First-principles data

| crystal | case | theory | remark | result |
|---|---|---|---|---|
| R-3m YOF(0001) on F-43m BN(110) | - | r²SCAN+rVV10 with HSE06 band edges | - | VBO (YOF − BN) 0.19 eV; CBO (YOF − BN) 1.05 eV |
| Si–a-P$_{0.8}$Ti$_{0.2}$O$_{2.4}$ interface | - | dielectric-dependent PBE0 | a learned potential made the glass; this method failed its lab check | theoretical insulator band gap 6.539 eV |
| GaSb(100)–a-Al$_{2}$O$_{3}$ interface | - | r²SCAN with dielectric-dependent hybrid r²SCAN band edges | a learned potential made the glass; this method failed its lab check | valence band offset (hole barrier) 4.93 eV; internal photoemission threshold 2.44 eV |
| NbRh in contact with Ge(111) | - | r²SCAN | - | energy per unit interface area 0.13 J m-2 |
| film of Ba$_{2}$TiO$_{4}$(10$\bar{1}$) on GaSb(110) | - | r²SCAN+rVV10 with HSE06 band edges | - | VBO (Ba$_{2}$TiO$_{4}$ − GaSb) -3.55 eV; CBO (Ba$_{2}$TiO$_{4}$ − GaSb) 1.60 eV |
| crystalline MoTiC$_{2}$ electrode on a-HfSiO$_{4}$, with 7 O/nm² at the interface | - | r²SCAN | a learned potential made the glass; this method failed its lab check | effective workfunction Φ$_{eff}$ 4.686 eV |
| HgMgTe (Hg fraction 0.375)–InSb heterointerface (substrate: InSb(110)) | - | HSE06 with spin–orbit coupling | this method failed a lab check: barrier for electrons | CBO (InSb − Hg$_{0.375}$Mg$_{0.625}$Te) -0.492 eV |
| Na(110) on TaC(001) (rock salt structure) | - | r²SCAN+rVV10 | - | interfacial cleavage energy 0.90 J m-2; effective work of adhesion min(W$_{sep}$, 2γ_metal) 0.53 J m-2; contact angle 0 degrees; interlayer distance at the interface 2.56 Å |
| F as an interstitial at the interface of Ti(0001) on 4H-SiC(0001) | 3.05×10¹⁴ per cm² | HSE06 | a lone dopant may differ; an idealized interface; the same calculation in r2SCAN failed its lab check on Si and Ge | Schottky barrier height change for electrons relative to the clean interface 0.00 eV |
| CdMgS (Cd fraction 0.6875)–MgSe heterointerface (substrate: MgSe(001)) | - | HSE06 with spin–orbit coupling | - | CBO (MgSe − Cd$_{0.6875}$Mg$_{0.3125}$S) 0.860 eV; VBO (Cd$_{0.6875}$Mg$_{0.3125}$S − MgSe) 0.083 eV; theoretical band gap of Cd$_{0.6875}$Mg$_{0.3125}$S 2.581 eV; theoretical band gap of MgSe 3.524 eV |
| CrB$_{2}$ in contact with AlN(000$\bar{1}$) | - | r²SCAN with HSE06 band edges | this method failed its lab check | E$_{c}$ − E$_{F}$ at the interface 2.66 eV; E$_{F}$ − E$_{v}$ at the interface 2.95 eV |
| crystalline NbTc electrode on a-HfO$_{2}$, with 7 O/nm² at the interface | - | r²SCAN | a learned potential made the glass; this method failed its lab check | effective workfunction Φ$_{eff}$ 4.308 eV |